At the r2SCAN+rVV10 and r2SCAN level, Bi4MgTe7 (P-3m1) shows an electron–LO-phonon coupling constant α_e of 0.445, an electron-polaron binding energy E_b of 7.1 meV, a polaron-renormalized electron effective mass of 0.20 m0, a hole polaron coupling constant (Froehlich alpha) of 0.504, an E_bind of the hole polaron of 8.0 meV and a polaron mass for holes of 0.27 m0.
At the r2SCAN + spin-orbit coupling level, electron transport in barium indium tantalum oxide BaInTaO5 (C2/c) shows a maximum PF/τ at 300 K of 2.9 ×10¹⁰ W/(m K² s), a maximum PF/τ at 600 K of 7.6 ×10¹⁰ W/(m K² s) and a maximum PF/τ at 900 K of 13 ×10¹⁰ W/(m K² s).
At the r2SCAN+rVV10 level, CaGa2Te4 (Cccm) (at 600 K) shows a heat-carrier mean free path (median) of 11 nm, a median v_g of heat-carrying phonons of 1.8 km s⁻¹ and a median lifetime of heat-carrying phonons of 5.4 ps.
At the r2SCAN + spin-orbit coupling level, the gallium tin telluride Ga2SnTe (I-42d) (remark: The undoped crystal's own electrons and holes change the coefficient by 10 μV/K or more up to 10¹⁹ per cm³ at 600 K and up to 10¹⁹ at 900 K, and the second set's often at heavier doping and lower temperature too. Those values, of which some even have their sign reversed, hang on the gap, and on giving electrons and holes the same relaxation time. r2SCAN usually makes a gap too narrow. HSE06 gives these bands a gap of 0.56 eV) shows an a-axis Seebeck coefficient α_a (undoped, T = 300 K) of -289 μV K⁻¹, an a-axis Seebeck coefficient α_a (undoped, T = 600 K) of -169 μV K⁻¹, an a-axis Seebeck coefficient α_a (undoped, T = 900 K) of -174 μV K⁻¹, an undoped c-axis Seebeck coefficient at 300 K of -294 μV K⁻¹, an undoped c-axis Seebeck coefficient at 600 K of -172 μV K⁻¹ and an undoped c-axis Seebeck coefficient at 900 K of -177 μV K⁻¹.
At the DFT-r2SCAN level, the gallium tin oxide Ga4SnO8 (C2/m) (temp. 600 K) shows a heat-carrier mean free path (median) of 21 nm, a median v_g of heat-carrying phonons of 3.3 km s⁻¹ and a median lifetime of heat-carrying phonons of 6.3 ps.
According to HSE06 + spin-orbit coupling, electrons in Ag2Ga2Te3Se (C2) has a peak τ-scaled power factor σS²/τ at 600 K under the constraint abs(S) ≥ 100 μV K⁻¹ of 3.4 ×10¹⁰ W/(m K² s) and a peak τ-scaled power factor σS²/τ at 900 K under the constraint abs(S) ≥ 100 μV K⁻¹ of 6.8 ×10¹⁰ W/(m K² s).
At the r2SCAN+U level, γ-LiFeO2 (temp. 300 K) shows a 100 × F_cubic/F_harmonic at classical thermal displacements of 16, a percent of heat-carrying phonon scattering due to four-phonon processes of 32 and a percentage of κ_lat carried by phonon coherences of 9.
At the DFT-r2SCAN level, ErGa6 intermetallic (P4/nbm) shows a plasma frequency of 4.8 eV, a root-mean-square Fermi velocity of 1.01 ×10⁶ m/s, an Allen–Dynes logarithmically averaged phonon energy of 8.1 meV, a λ-weighted rms phonon frequency √⟨ω²⟩ of 11 meV, a λ⟨ω²⟩ of 74 meV² and a phonon energy at which the cumulative electron-phonon coupling λ(ω) reaches half its total of 8.1 meV.
According to r2SCAN+rVV10, orthorhombic SnS (Pnma) has a high-frequency edge of the phonon DOS of 285 cm⁻¹, an average phonon frequency of 147 cm⁻¹, a T_D derived from the average phonon frequency of 283 K, a maximum phonon gap width Δω_max of 41 cm⁻¹, a phonon zero-point energy E_ZP of 27.4 meV per atom and a constant-volume specific heat capacity at 298 K of 0.314 J/(g K). Experimentally, it has a Debye temperature of 270 K (orthorhombic, 80 K).
According to r2SCAN + spin-orbit coupling, electron transport in copper niobium oxide CuNbO3 (P2_1/c) (remark: The undoped crystal's own electrons and holes change the coefficient by 10 μV/K or more up to 10¹⁸ per cm³ at 600 K and up to 10¹⁹ at 900 K, and the second set's often at heavier doping and lower temperature too. Those values hang on the gap, and on giving electrons and holes the same relaxation time. r2SCAN usually makes a gap too narrow. HSE06 gives these bands a gap of 1.80 eV) has a peak τ-scaled power factor σS²/τ at 300 K under the constraint abs(S) ≥ 100 μV K⁻¹ of 13 ×10¹⁰ W/(m K² s).
According to DFT-r2SCAN, Yb2CuGe4O12 (P-1) (temp. 600 K) has a 100 × F_cubic/F_harmonic at classical thermal displacements of 22, a percent of heat-carrying phonon scattering due to four-phonon processes of 20 and a percentage of κ_lat carried by phonon coherences of 24.
At the r2SCAN + spin-orbit coupling level, holes in Zr2TlC (P63/mmc) (remark: The undoped crystal's own electrons and holes change the coefficient by 10 μV/K or more up to 10²¹ per cm³ at 300 K, up to 10²¹ at 600 K and up to 10²¹ at 900 K, and the second set's often at heavier doping and lower temperature too. Those values hang on the overlap, and on giving electrons and holes the same relaxation time. r2SCAN can close a real gap. HSE06 gives these bands no gap) shows a S at carrier concentration 1e+18 cm⁻³ and T = 600 K of 16 μV K⁻¹, a S at carrier concentration 1e+19 cm⁻³ and T = 600 K of 16 μV K⁻¹, a S at carrier concentration 1e+20 cm⁻³ and T = 600 K of 16 μV K⁻¹ and a S at carrier concentration 1e+21 cm⁻³ and T = 600 K of 16 μV K⁻¹.